Simulation summary

[DFT (r2SCAN)] amorphous Ga-Zn oxide (Ga:Zn = 2:1), Ga atom (neighbours O at 1.84, 1.90 and 1.91 Å; nearest metal Ga at 2.82 Å; 1.92 Å from the defect) with the most spin in its sphere at an O vacancy holding one H (charge 0; as H on metal; the missing O was bonded to 3 Ga; nearest metals Ga at 1.7 Å, Ga at 1.9 Å, Ga at 2.2 Å, Zn at 3.1 Å and Ga at 3.1 Å) (remark: not checked against measurements; a learned potential made the glass; this method's Ga and In couplings were 30 to 70% too small in two measured radicals; the isotropic part lacks core polarization; this form is never the stable one in HSE06): isotropic hyperfine coupling a_iso of gallium-69 = 2458 MHz, ⁶⁹Ga hyperfine tensor principal component with the smallest absolute value = 2390 MHz, intermediate-magnitude principal value of the ⁶⁹Ga hyperfine tensor = 2391 MHz, ⁶⁹Ga hyperfine coupling A_zz (largest-magnitude principal value) = 2591 MHz
[LAK on r2SCAN geometries] amorphous Ga-Zn mixed oxide with a molar Ga-to-Zn ratio of 1:1, Ga atom (neighbours O at 1.84, 1.92, 1.98 and 2.12 Å; nearest metal Zn at 2.67 Å; 1.59 Å from the defect) at an O vacancy (charge +1; the missing O was bonded to 1 Ga and 2 Zn; nearest metals Ga at 1.6 Å, Zn at 1.6 Å, Zn at 2.5 Å, Ga at 3.3 Å and Ga at 3.3 Å) (remark: not checked against measurements; a learned potential made the glass; the isotropic part lacks core polarization; this form is never the stable one in HSE06): isotropic hyperfine coupling a_iso of gallium-69 = 1267 MHz, ⁶⁹Ga hyperfine tensor principal component with the smallest absolute value = 1217 MHz, intermediate-magnitude principal value of the ⁶⁹Ga hyperfine tensor = 1219 MHz, ⁶⁹Ga hyperfine coupling A_zz (largest-magnitude principal value) = 1366 MHz
[DFT (r2SCAN)] amorphous In-Ga mixed oxide with a molar In-to-Ga ratio of 1:2, metal with the most spin at an O vacancy (charge +1) (remark: not checked against measurements; a learned potential made the glass; this method's Ga and In couplings were 30 to 70% too small in two measured radicals; the isotropic part lacks core polarization; such forms are almost never the stable ones; some sites may ionize in a larger cell): isotropic ⁶⁹Ga hyperfine coupling (highest of 19 sites where that is Ga) = 3832 MHz, scatter (1σ) of the isotropic ⁶⁹Ga hyperfine coupling (over 19 sites where that is Ga) = 781 MHz
[DFT (r2SCAN)] Ga2O3 (amorphous), Ga atom (neighbours O at 1.84, 1.86 and 1.89 Å; H at 1.81 Å; nearest metal Ga at 2.73 Å; 1.75 Å from the defect) at an O vacancy holding one H (charge 0; as H on metal; the missing O was bonded to 3 Ga; nearest metals Ga at 1.7 Å, Ga at 1.8 Å, Ga at 1.9 Å, Ga at 3.3 Å and Ga at 3.3 Å) (remark: not checked against measurements; a learned potential made the glass; this method's Ga and In couplings were 30 to 70% too small in two measured radicals; the isotropic part lacks core polarization; this form is never the stable one in HSE06): isotropic hyperfine coupling a_iso of gallium-69 = 329 MHz, ⁶⁹Ga hyperfine tensor principal component with the smallest absolute value = 306 MHz, intermediate-magnitude principal value of the ⁶⁹Ga hyperfine tensor = 308 MHz, ⁶⁹Ga hyperfine coupling A_zz (largest-magnitude principal value) = 373 MHz
[LAK on r2SCAN geometries] a-InGaZnO (In:Ga:Zn = 1:2:1), Ga atom (neighbours O at 1.86, 1.87 and 1.94 Å; H at 2.19 Å; nearest metal Zn at 2.72 Å; 1.88 Å from the defect) with the most spin in its sphere at an O vacancy holding one H (charge 0; as H on metal; the missing O was bonded to 2 In and 1 Ga; nearest metals Zn at 1.7 Å, Ga at 1.9 Å, In at 2.4 Å, In at 2.5 Å and In at 3.8 Å) (remark: not checked against measurements; a learned potential made the glass; it may ionize in a larger cell; the isotropic part lacks core polarization; this form is never the stable one in HSE06): isotropic hyperfine coupling a_iso of gallium-69 = 2714 MHz, ⁶⁹Ga hyperfine tensor principal component with the smallest absolute value = 2651 MHz, intermediate-magnitude principal value of the ⁶⁹Ga hyperfine tensor = 2653 MHz, ⁶⁹Ga hyperfine coupling A_zz (largest-magnitude principal value) = 2838 MHz
[DFT (r2SCAN)] amorphous Ga-Zn mixed oxide with a molar Ga-to-Zn ratio of 5:1, Ga atom (neighbours O at 1.82, 1.84, 1.86 and 1.89 Å; nearest metal Ga at 2.84 Å; 2.54 Å from the defect) at interstitial H (charge 0; as H on metal; nearest metals Ga at 2.0 Å, Ga at 2.1 Å, Ga at 2.3 Å, Ga at 2.5 Å and Ga at 3.0 Å) (remark: a learned potential made the glass; this method's Ga and In couplings were 30 to 70% too small in two measured radicals; the isotropic part lacks core polarization; this form is never the stable one in HSE06): isotropic hyperfine coupling a_iso of gallium-69 = -35.3 MHz, ⁶⁹Ga hyperfine tensor principal component with the smallest absolute value = -34.3 MHz, intermediate-magnitude principal value of the ⁶⁹Ga hyperfine tensor = -34.4 MHz, ⁶⁹Ga hyperfine coupling A_zz (largest-magnitude principal value) = -37.3 MHz
[LAK on r2SCAN geometries] non-crystalline InGaZnO4 formed by cooling at 3 kelvin per picosecond, Ga atom (neighbours O at 1.79, 1.80 and 1.87 Å; nearest metal Zn at 2.87 Å; 1.6 Å from the defect) with the most spin in its sphere at an O vacancy (charge +1; the missing O was bonded to 2 In, 1 Ga and 1 Zn; nearest metals Ga at 1.6 Å, Zn at 2.0 Å, In at 2.1 Å, In at 2.5 Å and Zn at 3.3 Å) (remark: not checked against measurements; a learned potential made the glass; the isotropic part lacks core polarization; this form is never the stable one in HSE06): isotropic hyperfine coupling a_iso of gallium-69 = 553 MHz, ⁶⁹Ga hyperfine tensor principal component with the smallest absolute value = 496 MHz, intermediate-magnitude principal value of the ⁶⁹Ga hyperfine tensor = 500 MHz, ⁶⁹Ga hyperfine coupling A_zz (largest-magnitude principal value) = 664 MHz
[LAK on r2SCAN geometries] a-InGaZnO (In:Ga:Zn = 1:1:2), Ga atom (neighbours O at 1.87, 1.87 and 1.87 Å; nearest metal Ga at 2.90 Å; 1.61 Å from the defect) with the most spin in its sphere at an O vacancy (charge +1; the missing O was bonded to 2 Ga and 1 Zn; nearest metals Ga at 1.6 Å, Ga at 2.0 Å, Zn at 2.3 Å, Zn at 3.5 Å and Ga at 3.6 Å) (remark: not checked against measurements; a learned potential made the glass; the isotropic part lacks core polarization; this form is never the stable one in HSE06): isotropic hyperfine coupling a_iso of gallium-69 = 1837 MHz, ⁶⁹Ga hyperfine tensor principal component with the smallest absolute value = 1763 MHz, intermediate-magnitude principal value of the ⁶⁹Ga hyperfine tensor = 1764 MHz, ⁶⁹Ga hyperfine coupling A_zz (largest-magnitude principal value) = 1982 MHz